{"compound": "tetragonal Ti3Pt4", "space_group": "I4/mmm", "method": "r²SCAN", "formation energy [eV/atom]": -0.90}
{"compound": "tetragonal barium titanium trisulfide (BaTiS3)", "space_group": "P4mm", "method": "WC", "formation energy [eV/atom]": -1.92}
{"compound": "tetragonal BaAgGa6", "space_group": "P4/mmm", "method": "optB88-vdW", "formation energy [eV/atom]": -0.31}
{"compound": "rhombohedral FeAuF6", "space_group": "R-3", "method": "GGA-PBEsol", "formation energy [eV/atom]": -1.51}
{"compound": "tetragonal Rh2PtIn", "space_group": "I4/mmm", "method": "GGA-PBEsol", "formation energy [eV/atom]": -0.20}
{"compound": "Ga2B2NAs3", "space_group": "Cm", "method": "r²SCAN", "formation energy [eV/atom]": 0.06}
{"compound": "monoclinic Ca6SeTe2S3", "space_group": "C2", "method": "r²SCAN", "formation energy [eV/atom]": -2.21}
{"compound": "K2TeBr4I2", "space_group": "I4/mmm", "method": "PET-OMAD-S+D3(BJ) (machine-learned potential)", "formation energy [eV/atom]": -1.20}
{"compound": "triclinic ordered Ba1.5Sr0.5HfSe0.5S3.5", "space_group": "P1", "method": "MACE-MPA-0 (machine-learned potential)", "formation energy [eV/atom]": -1.83}
{"compound": "orthorhombic ReNi5", "space_group": "Cmmm", "method": "r²SCAN", "formation energy [eV/atom]": 0.06}
{"compound": "orthorhombic ordered Rb0.75K0.25BrF", "space_group": "Amm2", "method": "HSE", "formation energy [eV/atom]": -1.87}
{"compound": "cubic LuZrF6", "space_group": "Fm-3m", "method": "GGA-PBEsol", "formation energy [eV/atom]": -3.61}
{"compound": "tetragonal ordered In0.5Al0.25Ga0.25Se", "space_group": "I-42m", "method": "WC", "formation energy [eV/atom]": -0.62}
{"compound": "orthorhombic MgZr3", "space_group": "Cmcm", "method": "GAM", "formation energy [eV/atom]": 0.08}
{"compound": "cubic ZrAgZn2", "space_group": "Fm-3m", "method": "mBEEF", "formation energy [eV/atom]": -0.21}
{"compound": "rhombohedral ordered In0.2Ga0.8P0.4Sb0.6", "space_group": "R3m", "method": "LAK", "remark": "doubtful: it includes the strain energy of another functional's geometry", "formation energy [eV/atom]": -0.32}
{"compound": "cubic Y3SiC", "space_group": "Pm-3m", "method": "SevenNet-l3i5 (machine-learned potential)", "formation energy [eV/atom]": -0.52}
{"compound": "orthorhombic Pt2Ag3Au3", "space_group": "Fmmm", "method": "HSE", "formation energy [eV/atom]": -0.04}
{"compound": "tetragonal zirconium orthogermanate (ZrGeO4)", "space_group": "I-4m2", "method": "r²SCAN", "formation energy [eV/atom]": -2.63}
{"compound": "tetragonal CuIn3P2Se2", "space_group": "P-4m2", "method": "r²SCAN", "formation energy [eV/atom]": -0.46}
{"compound": "monoclinic MgGa2Se2Te2", "space_group": "C2", "method": "PBEsol+D3(BJ)", "formation energy [eV/atom]": -0.55}
{"compound": "orthorhombic KNa2P", "space_group": "Pmmn", "method": "MS2", "remark": "doubtful: it includes the strain energy of another functional's geometry", "formation energy [eV/atom]": -0.35}
{"compound": "Mg2CdZn2Te5", "space_group": "Imm2", "method": "r²SCAN+D3(BJ)", "formation energy [eV/atom]": -0.71}
{"compound": "tetragonal Nb2MoCo", "space_group": "P4/mmm", "method": "GGA-PBEsol", "formation energy [eV/atom]": -0.07}